{"formula": "cubic strontium molybdenum fluoride (SrMoF6)", "sg": "No. 225", "case": "(001) surface, 13.0 Å slab", "xc": "hybrid DFT (HSE06)", "net spin moment [μB per atom]": 0.25}
{"formula": "monoclinic magnesium gallium tin nitride (MgGaSnN3)", "sg": "No. 9", "case": "neutral antisite magnesium on the tin sublattice, 36-atom host supercell, chemical potentials taken from the elemental phases", "xc": "hybrid DFT (HSE06)", "E_form [eV]": 2.23}
{"formula": "La2Zr2O7", "sg": "Fd-3m", "case": "Gd substituting for La, 1 in 8", "xc": "DFT-PBEsol", "energy of substitution [eV]": 0.22}
{"formula": "tetragonal intermetallic Zr5Ru(110) surface", "sg": "No. 123", "case": "9.2 Å slab", "xc": "DFT-PBEsol", "surface energy [J/m2]": 1.70}
{"formula": "orthorhombic Rb2K4AsBi", "sg": "No. 38", "xc": "DFT (r2SCAN)", "theoretical VBM–CBM gap [eV]": 0.28}
{"formula": "trigonal cobalt palladium nickel silicide (CoPdNiSi6)", "sg": "No. 156", "case": "neutral antisite palladium on the cobalt sublattice, supercell size: 36 atoms", "xc": "DFT (r2SCAN)", "mean density of states in a window of roughly ±0.4 eV centred on EF [states/eV per atom]": 0.207}
{"formula": "orthorhombic hafnium palladium antimonide (HfPdSb)", "sg": "No. 62", "case": "(010) surface, 6.5 Å slab", "xc": "MS-PBEl", "mean density of states in a window of roughly ±0.2 eV centred on EF [states/eV per atom]": 0.457}
{"formula": "BaCuSn", "sg": "P-6m2", "case": "neutral Sn interstitial, 24-atom cell", "xc": "r²SCAN+SOC", "mean density of states in a window of roughly ±0.4 eV centred on EF [states/eV per atom]": 0.554}
{"formula": "Sc3Ir2Co", "sg": "Cmmm", "case": "(010) surface, 20.1 Å film", "xc": "r²SCAN+rVV10", "mean density of states in a window of roughly ±0.2 eV centred on EF [states/eV per atom]": 0.423, "degree of spin polarisation around EF [%]": -11.56, "maximum local spin moment [Bohr magnetons]": 1.568}
{"formula": "hexagonal rubidium sodium arsenide (Rb2NaAs)", "sg": "No. 194", "case": "(11-20) surface, 10.8 Å slab", "xc": "r²SCAN+D4", "remark": "doubtful: it includes the strain energy of another functional's geometry", "surface energy [J/m2]": 0.32}
{"formula": "cubic intermetallic NiSn2", "sg": "No. 225", "case": "neutral nickel vacancy, 24-atom supercell, Ni-rich conditions", "xc": "r²SCAN+rVV10", "E_form [eV]": 0.96}
{"formula": "Nb2MoSi2", "sg": "P4/mbm", "xc": "AM05", "mean density of states in a window of roughly ±0.4 eV centred on EF [states/eV per atom]": 0.622}
{"formula": "rhombohedral vanadium tantalum niobium carbide (VTa2NbC4)", "sg": "No. 160", "case": "(11-20) surface, 4.6 Å slab", "xc": "DFT (r2SCAN)", "average nearest-neighbor distance [Å]": 2.115, "slab thickness d between the centres of the outermost atoms [Å]": 3.216, "min. internuclear distance [Å]": 2.000}
{"formula": "monoclinic intermetallic Nb3WMo6", "sg": "No. 11", "xc": "HSE12s", "mean density of states in a window of roughly ±0.4 eV centred on EF [states/eV per atom]": 0.432}
{"formula": "monoclinic scandium cobalt titanium silicide (ScCoTiSi2)", "sg": "No. 12", "case": "cobalt-site manganese, substitution level 1/6", "xc": "hybrid DFT (HSE06)", "mean density of states in a window of roughly ±0.4 eV centred on EF [states/eV per atom]": 0.345}
{"formula": "LaIr2Ga2", "sg": "P4/nmm", "case": "(100) surface, 8.5 Å film", "xc": "DFT (r2SCAN)", "mean density of states in a window of roughly ±0.2 eV centred on EF [states/eV per atom]": 0.489}
{"formula": "tetragonal intermetallic Sr2Ca2Mg", "sg": "No. 139", "xc": "r²SCAN+SOC", "mean atomic volume [A^3/atom]": 43.3}
{"formula": "triclinic sodium copper zirconium fluoride (NaCuZr2F11)", "sg": "No. 2", "case": "neutral antisite sodium on the zirconium sublattice, supercell size: 30 atoms", "xc": "DFT (r2SCAN)", "mean radial displacement of the defect's first coordination shell (positive outward) [Å]": 0.203, "largest displacement of a host atom [Å]": 0.816}
{"formula": "karrooite (MgTi2O5)", "sg": "Cmcm", "xc": "hybrid DFT (HSE06)", "theoretical largest spacing between adjacent energy levels near the Fermi level [eV]": 4.484, "theoretical HOMO-LUMO gap [eV]": 4.484, "lab value": "band gap = 3.6 eV (298 K)"}
{"formula": "orthorhombic Ga3NP2", "sg": "No. 44", "xc": "hybrid DFT (HSE06)", "formation enthalpy [eV atom⁻¹]": -0.38}
{"formula": "rhombohedral intermetallic Cu2Al5", "sg": "No. 166", "case": "neutral aluminum vacancy (next to 9 Al and 3 Cu), supercell size: 49 atoms", "xc": "hybrid DFT (HSE06)", "mean density of states in a window of roughly ±0.4 eV centred on EF [states/eV per atom]": 0.288}
{"formula": "tetragonal Ba2AgSbO6(100) surface", "sg": "No. 87", "case": "5.6 Å slab", "xc": "MACE-MPA-0 (machine-learned potential)", "surface energy [J/m2]": 0.61}
{"formula": "trigonal intermetallic Y2RhZn6", "sg": "No. 164", "xc": "hybrid DFT (HSE06)", "theoretical VBM–CBM gap [eV]": 0.00}
{"formula": "orthorhombic intermetallic Sr2AuZn4Sn3", "sg": "No. 21", "case": "zinc-site silver (site 2 of 3), substitution level 1/12", "xc": "DFT (r2SCAN)", "mean density of states in a window of roughly ±0.4 eV centred on EF [states/eV per atom]": 0.321}